Calculated properties

crystal  system  method  remark  result
fluorinated (-111) surface of monoclinic HfO<sub>2</sub> with 18.3 F atoms per nm²  C atom (bonded to 3 H and C; 1.4 Å above the adsorbate-free surface's top heavy atom) of intact adsorbed ZnEt2, 0.76 nm⁻² coverage  PBEsol ΔSCF on r2SCAN+rVV10 geometries  not checked against measurements; the surface is metastable, as it has a lower form; a bond of the surface opens  C 1s binding energy shift vs. C bonded to 3 H and C in gas-phase DEZ -0.17 eV
α-cristobalite SiO2(101) with 4.9 single silanols per nm²  C atom (in C7H9O3Ru; bonded to 2 H and 2 C) of the adsorbed product of the step O-Ru(EtCp)* + O3 → O-Ru(EtCpO3)* (earlier: Ru(EtCp)(dmpd) binds at O-H and loses dmpd as Hdmpd; dmpd = 2,4-dimethylpentadienyl), coverage 0.61 per nm²  PBEsol ΔSCF on r2SCAN+rVV10 geometries  not checked against measurements; the product may have lower forms  core-level C 1s binding-energy shift (relative to C bonded to 2 H and 2 C in gaseous Ru(EtCp)(dmpd)) -0.20 eV
clean monoclinic ZrO<sub>2</sub>(-111) surface  C atom (bonded to 3 H and N; C-N 1.46 Å) of intact adsorbed Zr(NMe2)4, 0.75 nm⁻² coverage  r2SCAN ΔSCF on r2SCAN+rVV10 geometries  not checked against measurements; at best metastable, as a reacted form is lower  C 1s core-level binding-energy shift relative to C bonded to 3 H and N in gaseous Zr(NMe2)4, averaged over 8 such atoms -0.20 eV; initial-state part of the C 1s shift (relative to C bonded to 3 H and N in gaseous Zr(NMe2)4, a mean over 8 such atoms) 1.21 eV; final-state (screening) part of the C 1s shift relative to C bonded to 3 H and N in gaseous Zr(NMe2)4, a mean over 8 such atoms -1.41 eV